At the WC level, a (11-20)-oriented AsB3PSb surface in P3m1 (5.1 Å film) (remark: doubtful: it includes the strain energy of another functional's geometry) shows a specific surface energy of 1.49 J m-2. At the PET-MAD-S 1.6 (machine-learned potential) level, a (11-20)-oriented AuPdSn2 surface in P-3m1 (8.4 Å film) shows a specific surface energy of 0.90 J m-2. At the PBE level, a (0 1 0)-oriented Au2GeNa2Pb surface in Cm (6.9 Å film) shows a specific surface energy of 0.49 J m-2. At the PET-OMat-S (machine-learned potential) level, a (11-20)-oriented Pb4SnTe5 surface in R-3m (4.5 Å film) shows a specific surface energy of 0.15 J m-2. According to LDA, a (10-10)-oriented Al5W surface in P6322 (8.4 Å film) has a specific surface energy of 2.26 J m-2. According to PET-MAD-S 1.6 (machine-learned potential), a (1 0 0)-oriented CaGaN surface in P4/nmm (5.3 Å film) has a specific surface energy of 1.26 J m-2. According to PBEsol, a (0 0 1)-oriented surface of dicobalt phosphide (Co2P) in Pnma (6.5 Å film) has a specific surface energy of 2.33 J m-2. According to r2SCAN, a (11-20)-oriented InPdSn surface in P3m1 (3.4 Å film) (remark: doubtful: it includes the strain energy of another functional's geometry) has a specific surface energy of 0.71 J m-2. According to PBE, the (010) surface of AgS in C2/c (8.5 Å film) (remark: doubtful: it includes the strain energy of another functional's geometry) has a specific surface energy of 0.72 J m-2. At the PBEsol level, a (1 1 0)-oriented Fe2MnSi surface in Fm-3m (5.8 Å film) (remark: doubtful: it includes the strain energy of another functional's geometry) shows a specific surface energy of 2.97 J m-2. At the PBEsol level, a (0 0 1)-oriented surface of reidite (zirconium(IV) silicate) (10.5 Å film) shows a specific surface energy of 1.09 J m-2. According to r2SCAN, a (0 1 0)-oriented GeSiW surface in Pmmn (12.1 Å film) has a specific surface energy of 2.08 J m-2. At the Stillinger-Weber (force field) level, the (11-20) surface of CdZnS2 in R3m (7.9 Å film) shows a specific surface energy of 1.01 J m-2. According to PBEsol, a (1 0 0)-oriented LaNbO8Si2 surface in I-4m2 (10.3 Å film) has a specific surface energy of 0.44 J m-2. At the PBEsol level, a (1 1 0)-oriented C2HfTa surface in P4/mmm (6.8 Å film) shows a specific surface energy of 1.80 J m-2. According to MACE-MPA-0+D3(BJ) (machine-learned potential), a (11-20)-oriented surface of hafnium(IV) carbide (HfC) in P63mc (3.8 Å film) has a specific surface energy of 2.18 J m-2. In experiments on HfC (phase not stated), the mean surface energy is 1.825 J/m² (1773 K, multiphase equilibrium). According to revPBE, a (1 1 1)-oriented fcc metallic silver surface (7.2 Å film) (remark: doubtful: it includes the strain energy of another functional's geometry) has a specific surface energy of 0.59 J m-2. When Ag (Fm-3m) is measured, the mean surface energy is 1.14 J/m² (crystal-vapour). According to revPBE, a (11-20)-oriented AlAs3In2 surface in P3m1 (8.5 Å film) (remark: doubtful: it includes the strain energy of another functional's geometry) has a specific surface energy of 0.40 J m-2. At the PBEsol level, a (1 0 0)-oriented NbO4Ru surface in Cmmm (6.5 Å film) shows a specific surface energy of 1.08 J m-2. According to r2SCAN, the (010) surface of CdHg4ZnSe6 in Cm (12.8 Å film) (remark: doubtful: it includes the strain energy of another functional's geometry) has a specific surface energy of 0.19 J m-2. At the PET-OMat-S (machine-learned potential) level, a (1 0 0)-oriented NiRuSi2 surface in P21 (9.1 Å film) shows a specific surface energy of 2.29 J m-2. At the PBEsol level, a (11-20)-oriented C3Si2Ta surface in P3m1 (4.7 Å film) shows a specific surface energy of 2.37 J m-2. At the LDA level, the (100) surface of MoSi2-type FeAl2 in I4/mmm (4.5 Å film) (remark: doubtful) shows a specific surface energy of 2.95 J m-2. At the PET-OMat-S (machine-learned potential) level, a (11-20)-oriented AlAsGaSb surface in R3m (4.2 Å film) shows a specific surface energy of 0.44 J m-2.